First-principles data

1. monoclinic Co3Ru2 (space group C2/m, monoclinic): GGA-PBEsol magnetic moment 0.27 μB per atom
2. monoclinic MnCuSrTe3 (010) (space group P21/m, monoclinic), 8.3 Å slab: PBEsol+DMFT largest lasting moment of a d shell in the paramagnet 4.006 μB, largest instantaneous moment of a d shell 4.100 μB
3. scheelite-type VYO4 (space group I41/a, tetragonal), Pd(V) center, 1 of 8 replaced: LDA+U net spin moment of the cell 1 μB, largest spin moment on one atom 0.294 μB
4. monoclinic ordered Cd0.875Zn0.125Se0.625Te0.375 (space group Pm, monoclinic), As(Se) center (site 2 of 5), 1 of 10 replaced: r²SCAN substitution energy 1.95 eV
5. orthorhombic NiFe5Hf6 (space group Immm, orthorhombic), Hf(Fe)× center (site 2 of 3), calculated in a cell of 24 atoms: AM05 density of states within about 0.4 eV of the Fermi level 0.886 states/eV per atom
6. tetragonal W5V4 (space group I4/mmm, tetragonal): r²SCAN+SOC density of states within about 0.4 eV of the Fermi level 0.774 states/eV per atom
7. trigonal ordered PtSe1.75Te0.25 (space group P3m1, trigonal), Cl(Se) center (site 1 of 7), 1 of 21 replaced: rev-vdW-DF2 substitution energy 0.29 eV
8. trigonal Mo3TaS7Se (space group P3m1, trigonal), V(Se)× center, calculated in a cell of 48 atoms: optB88-vdW density of states within about 0.4 eV of the Fermi level 0.241 states/eV per atom